Relaxed structures from a DFT study of S on Pt's site in Pt (Fm-3m)

They can include metastable forms and reference structures, such as a clean host or a free molecule. Learned potentials proposed many of the starting structures, and made any amorphous part.

A periodic cell (Pt107S, net moment 22.4 μB), relaxed in r2SCAN:
108
Lattice="0 0 11.821 11.821 0 0 0 11.821 0" pbc="T T T"
Pt 5.947 9.887 0.004
S 8.333 0.452 0.452
Pt 0 1.966 1.966
Pt 3.934 1.965 1.965
Pt 7.802 2.008 2.008
Pt 1.967 3.941 1.969
Pt 9.847 3.94 1.966
Pt 5.875 3.963 1.963
Pt 0.001 5.907 1.969
Pt 3.935 5.925 1.972
Pt 7.874 5.91 1.964
Pt 1.984 7.875 1.972
Pt 5.912 7.89 1.96
Pt 9.846 7.875 1.965
Pt 0.022 9.815 1.963
Pt 7.866 9.835 1.973
Pt 3.95 9.853 1.96
Pt 9.889 11.742 2.008
Pt 1.97 11.814 1.964
Pt 5.895 11.806 1.973
Pt 1.967 1.969 3.941
Pt 9.847 1.966 3.94
Pt 3.931 3.943 3.943
Pt 7.871 3.94 3.94
Pt 11.817 3.936 3.936
Pt 1.97 5.91 3.943
Pt 5.905 5.91 3.939
Pt 9.849 5.907 3.941
Pt 0.002 7.871 3.943
Pt 3.945 7.885 3.94
Pt 1.969 9.845 3.939
Pt 5.908 9.848 3.943
Pt -0.001 11.811 3.94
Pt 5.875 1.963 3.963
Pt 7.875 7.856 3.959
Pt 9.844 9.815 3.963
Pt 3.916 11.815 3.959
Pt 7.866 11.806 3.961
Pt 0.001 1.969 5.907
Pt 3.935 1.972 5.925
Pt 7.874 1.964 5.91
Pt 1.97 3.943 5.91
Pt 5.905 3.939 5.91
Pt 9.849 3.941 5.907
Pt 0.002 5.91 5.91
Pt 3.94 5.913 5.913
Pt 7.874 5.913 5.913
Pt 1.973 7.88 5.913
Pt 5.902 7.882 5.915
Pt 9.853 7.875 5.925
Pt 3.941 9.842 5.915
Pt 7.871 9.84 5.924
Pt 11.819 9.845 5.91
Pt 1.972 11.814 5.913
Pt 5.9 11.812 5.924
Pt 9.845 11.814 5.91
Pt 1.984 1.972 7.875
Pt 5.912 1.96 7.89
Pt 9.846 1.965 7.875
Pt 0.002 3.943 7.871
Pt 3.945 3.94 7.885
Pt 7.875 3.959 7.856
Pt 1.973 5.913 7.88
Pt 5.902 5.915 7.882
Pt 9.853 5.925 7.875
Pt 0 7.885 7.885
Pt 3.949 7.89 7.89
Pt 7.87 7.878 7.878
Pt 1.975 9.842 7.882
Pt 5.922 9.862 7.904
Pt 9.841 9.853 7.89
Pt 0.018 11.815 7.856
Pt 3.938 11.81 7.878
Pt 7.877 11.818 7.897
Pt 0.022 1.963 9.815
Pt 7.866 1.973 9.835
Pt 1.969 3.939 9.845
Pt 5.908 3.943 9.848
Pt 9.844 3.963 9.815
Pt 3.941 5.915 9.842
Pt 7.871 5.924 9.84
Pt 11.819 5.91 9.845
Pt 1.975 7.882 9.842
Pt 0.003 9.848 9.848
Pt 1.984 11.812 9.84
Pt 9.854 11.806 9.835
Pt 5.947 0.004 9.887
Pt 3.95 1.96 9.853
Pt 5.922 7.904 9.862
Pt 9.841 7.89 9.853
Pt 3.964 9.862 9.862
Pt 7.884 9.887 9.887
Pt 9.889 2.008 11.742
Pt 1.97 1.964 11.814
Pt 5.895 1.973 11.806
Pt -0.001 3.94 11.811
Pt 3.916 3.959 11.815
Pt 7.866 3.961 11.806
Pt 1.972 5.913 11.814
Pt 5.9 5.924 11.812
Pt 9.845 5.91 11.814
Pt 0.018 7.856 11.815
Pt 3.938 7.878 11.81
Pt 7.877 7.897 11.818
Pt 1.984 9.84 11.812
Pt 9.854 9.835 11.806
Pt 0.02 11.806 11.806
Pt 3.956 11.818 11.818
